Task: estimate the r²SCAN+rVV10 result for the (111) face of Ga4(O2)F10 in No. 12 (remark: may be polar).
Answer: specific surface energy 0.84 J/m2

Q: What does DFT (r2SCAN) give for Cs2Hf7O15 in C2/m?
A: The bulk modulus K is 110 GPa.

Task: estimate the r²SCAN, with independent particles result for WRe3O in No. 164.
Answer: optical constant k of the film at 365 nm 2.51 and 365 nm refractive index (RI) of the film 3.75

Q: What does DFT (r2SCAN) give for MoTc2Si in No. 40?
A: The mass density is 9.49 g/cm3, the energy of cohesion is 5.94 eV atom⁻¹ and the density of states at the Fermi energy is 0.785 per eV per atom.

Q: What does DFT (r2SCAN) give for Mg13HgSi7 in No. 146?
A: The mass density is 2.66 g/cm3, the decomposition energy (negative if stable) is 35 meV atom⁻¹ and the energy of cohesion is 2.80 eV atom⁻¹.

Task: estimate the DFT (r2SCAN) result for MnFeNi4 in C2/m.
Answer: V/N 11.2 Å3/atom

Task: estimate the DFT (r2SCAN) result for ScInO3 in No. 148.
Answer: ΔH_f -2.82 eV atom⁻¹

Q: What does DFT (r2SCAN) give for CuGe2 in No. 225?
A: The calculated energy band gap is 0.00 eV.

Task: estimate the DFT (r2SCAN) result for the (100) surface of LaY(BO3)2 in P21/c.
Answer: specific surface energy 0.96 J/m2

Q: What does Boltzmann equation in r²SCAN+U give for Ba3WO6 in No. 14 (temperature: 300)?
A: The orientation-averaged phonon thermal conductivity at room temperature from r²SCAN+U Boltzmann transport calculations is 0.81 W m-1 K-1, the lowest directional κ_L at room temperature (r2SCAN+U, phonon BTE) is 0.70 W m-1 K-1, the κ_L,max/κ_L,min at room temperature from the r²SCAN+U phonon BTE is 1.37, the mean relative phonon linewidth at room temperature (r2SCAN+U) is 6.2 % and the fraction of the lattice thermal conductivity from wave-like tunneling at room temperature in r2SCAN with a Hubbard U correction is 55 %.

Task: estimate the DFT (r2SCAN) result for SrLu2H4O2 in No. 164.
Answer: bulk modulus K 85 GPa

Task: estimate the hybrid DFT (HSE06) result for PbHf3O8 in No. 47.
Answer: ΔH_f -2.88 eV atom⁻¹

Task: estimate the DFT (r2SCAN) result for Ba6Zn2Ga in No. 69.
Answer: ρ_el-ph (T = 300 K, lowest-resistivity direction) 43.83 micro-ohm cm

Q: What does phonons alone in r²SCAN, at 300 K give for TiGaSi in No. 63 (spin-orbit: if heavy)?
A: The resistivity due to phonon scattering at room temperature, calculated with the r2SCAN functional and any correction for spin-orbit interaction is 20.08 micro-ohm cm and the electron mean free path λ at room temperature (r2SCAN, with any SOC correction) is 7.7 nm.

Q: What does G₀W₀@r²SCAN, with spin-orbit coupling where it matters, averaged at 300 K, over all directions give for PtSiS in No. 198?
A: The average electron effective mass (G0W0) is 1.42 m0.

Task: estimate the DFT (r2SCAN) result for InGeSiP in No. 25.
Answer: optical permittivity ε_opt 11.83

Q: What does hybrid DFT (HSE06) give for SrCa2PbTe4 in P4/mmm?
A: The calculated energy band gap is 1.71 eV.

Q: What does r²SCAN+U give for Li2NiGe3O8 in P4332?
A: The ΔH_f is -1.99 eV atom⁻¹.

Task: estimate the G₀W₀@r²SCAN result for Nd2LuGa5O12 in No. 142 (start: r²SCAN) (remark: 4f levels left out).
Answer: smallest direct energy gap from single-shot GW with r²SCAN orbitals and eigenvalues 5.65 eV and energy difference between the lowest direct and fundamental quasiparticle gaps (G₀W₀, r²SCAN starting point) 0.00 eV

Task: estimate the r²SCAN+rVV10 result for Ba3Th3Au6Sb8 in R3.
Answer: V/N 27.2 Å3/atom

Q: What does r²SCAN+U give for Pt2TiO6 in P21212?
A: The four-phonon scattering fraction for heat-carrying modes at room temperature from the Boltzmann transport equation with r2SCAN+U is 3.2 % and the phonon thermal conductivity over coefficient of linear thermal expansion (κ_ph/α) at room temperature from r2SCAN+U is 3.75 MW/m.

Q: What does r²SCAN+rVV10 give for RuIr2 in No. 194?
A: The V/N is 13.9 Å3/atom.

Q: What does DFT (PBEsol) give for LiLa2O3 in Immm?
A: The ΔH_f is -2.89 eV atom⁻¹.

Q: What does phonons at Γ and the response to a field (r²SCAN) give for Se2S in No. 5?
A: The total (electronic + ionic) dielectric constant passed to AMSET is 7.0 and the effective polar-optical-phonon (POP) energy is 15 meV.

Q: What does isotropic Eliashberg theory in r²SCAN give for ScPd2Si in No. 63?
A: The superconducting T_c within the isotropic approximation to Eliashberg theory is 0.0 K.

Task: estimate the phonons alone in r²SCAN, at 300 K result for Cu7Ag in Pmmm.
Answer: electron mean free path λ at room temperature (r2SCAN, with any SOC correction) 37.1 nm and resistivity due to phonon scattering at room temperature, calculated with the r2SCAN functional and any correction for spin-orbit interaction 2.09 micro-ohm cm

Q: What does r²SCAN+rVV10 give for PbSn2GeTe4 in No. 8?
A: The shear modulus is 23 GPa and the modulus of elasticity is 57 GPa.

Q: What does derived from AMSET without the carriers' screening of phonons (r²SCAN's bands fitted to HSE06's, with spin-orbit coupling), and from the phonons' Boltzmann equation (r²SCAN+rVV10) give for Sr2SbI in No. 166 (temperature: 300)?
A: The ZT_max (n-type, T = 900 K, κ_ph scaled from 300 K) is 1.37.

Q: What does r²SCAN+rVV10 give for HgCdAs4 in No. 7?
A: The shear modulus is 22 GPa and the modulus of elasticity is 57 GPa.

Task: estimate the DFT (r2SCAN) result for VB3 in No. 166.
Answer: calculated energy band gap 0.00 eV

Q: What does Boltzmann equation in PET-OMat, on a structure that the potential relaxed and DFT didn't give for AlMoO3 in R3m (temperature: 300) (remark: without scattering by spins)?
A: The κ_lat along the b axis at room temperature from the phonon Boltzmann equation with a machine-learned potential is 60.77 W m-1 K-1 and the c-axis lattice thermal conductivity at room temperature from the Boltzmann transport equation with a machine-learned potential is 36.95 W m-1 K-1.

As measured, LiInS2 (Pna21) has a band gap of 3.59 eV (298 K).
Task: estimate the hybrid DFT (HSE06) result for LiInS2 in No. 166.
Answer: calculated energy band gap 2.63 eV